| Compound | Symmetry | Case | Method | Theoretical band gap E_g [eV] | experiment |
|---|---|---|---|---|---|
| CdLaCsTe3 | Cmcm | - | DFT-HSE06 | 2.4 | - |
| orthorhombic BaH2 | - | - | DFT-HSE06 | 3.8 | - |
| Rb2Zn2AsP | P-6m2 | start: r²SCAN | GW (G₀W₀@r²SCAN) | 1.4 | - |
| TlPbI3 | Cmcm | - | DFT-HSE06 | 2.8 | band gap = 2.3 eV |
| BiRhAc | F-43m | - | r²SCAN+rVV10 | 0.0 | - |
| Ca6Ge2Se3S5 | Pm | - | DFT-HSE06 | 1.3 | - |
| TlKF2 | P4mm | - | DFT-HSE06 | 3.7 | - |
| HfMgTl2S4 | I-42m | - | DFT-HSE06 | 1.9 | - |